Compound & System & Theory & Remark & Result \\
\hline
antipolar orthorhombic (Pbca) Hf0.25Zr0.75O2 doped with 3.12 cat.% Ba, charge-compensated by oxygen vacancies on 1.56% of the O sites & cell and ions relaxed to zero stress, single Zr24Hf7BaO63 SQS cell & r2SCAN+rVV10 & not checked against measurements & calculated E_g (counting any defect levels) 4.31 eV \\
polar orthorhombic Hf0.5Zr0.5O2 (space group 29) with cation-site Li at 6.25% and compensating O vacancies on 4.69% of the O sublattice & cell and ions relaxed to zero stress, single Hf15Zr15Li2O61 SQS cell & HSE & not checked against measurements; the polar phase is strongly distorted & calculated E_g (counting any defect levels) 5.57 eV \\
wurtzite-type ZnO containing In at 8.33% of cation sites and charge-balancing cation vacancies at 4.17% of cation sites & cell and ions relaxed to zero stress, single Zn42In4O48 SQS cell & HSE & this method missed its lab check & calculated E_g (counting any defect levels) 2.28 eV \\
(Ca, Ti)-codoped w-AlN with Ca on 8.33% and Ti on 8.33% of cation sites & (0001)-oriented film at +2% epitaxial strain, biaxial, one Al40Ca4Ti4N48 special quasirandom structure, uniform switching through the hexagonal layered (h-BN-type) phase & HSE06 on r2SCAN+rVV10 geometries & - & calculated E_g (at the transition state) 2.16 eV \\
anatase TiO2 with 3 B_Ti + 1 B_i per 12 f.u. & energetically preferred among sampled configurations, mechanically free, P1 structure & DFT-LDA & not checked against measurements & calculated E_g 2.58 eV \\
AP-stacked CdI2-type ZnBr2 bilayer in the AbC AcB registry & stacking order: bottom → top, anions: uppercase & rev-vdW-DF2 with spin-orbit coupling & not checked against measurements & calculated E_g 3.09 eV \\
(Sc, Cl)-codoped Hf0.5Zr0.5O2 in the antipolar Pbca structure (6.25% cation and 3.12% anion substitution, respectively) & cell and ions relaxed to zero stress, single Hf15Zr15Sc2O62Cl2 SQS cell & GGA-PBEsol & not checked against measurements & calculated E_g (counting any defect levels) 3.82 eV \\
antipolar orthorhombic (Pbca) ZrO2 with N on 3.12% of the anion sites and Cl on 3.12% of the anion sites & fully relaxed Zr32O60N2Cl2 supercell & r²SCAN & not checked against measurements & calculated E_g (counting any defect levels) 3.84 eV \\
Cd-substituted wurtzite ZnO (25% cation-site substitution) & (0001) thin film, 0% epitaxial strain, one Zn36Cd12O48 SQS supercell, lowest unconstrained path found for ferroelectric switching of 48 f.u. & HSE06 on r2SCAN+rVV10 geometries & - & calculated E_g (at the transition state) 2.02 eV \\
ZB GaN containing 12.5% lithium and 25% hafnium (cation basis) & cell and ions relaxed to zero stress, single Ga30Hf12Li6N48 SQS cell & HSE06 on r2SCAN+rVV10 geometries & this method missed its lab check & calculated E_g (counting any defect levels) 1.94 eV \\
tetragonal (P42/nmc) HfO2 with Se on 3.12% of the anion sites & fully relaxed Hf32O62Se2 supercell & r2SCAN+rVV10 & not checked against measurements; the tetragonal cell is distorted, and is tetragonal only on average & calculated E_g (counting any defect levels) 3.24 eV \\
antipolar orthorhombic (Pbca) HfO2 doped with 6.25 cat.% Gd, charge-compensated by oxygen vacancies on 1.56% of the O sites & ε_xx = ε_yy = -2% referred to the polar phase's (111) plane, this phase's own lowest-energy orientation, one SQS realization, Hf30Gd2O63 & r²SCAN & not checked against measurements; 4f levels left out & calculated E_g (counting any defect levels) 4.52 eV \\
perovskite (BaZrO3)_8 cell with 1 O missing and Al occupying 2 of the Zr positions & lowest-total-energy arrangement found, relaxed lattice and positions, Amm2 & DD-PBE0 on r2SCAN+rVV10 geometries & not checked against measurements; its symmetry isn't settled & calculated E_g 4.89 eV \\
anatase-phase TiO2/SiO2 superlattice with (100) interfaces & 3 and 1 cation planes in turn, stress-free, space group Pmma & HSE06 on r2SCAN+rVV10 geometries & not checked against measurements & calculated E_g 3.41 eV \\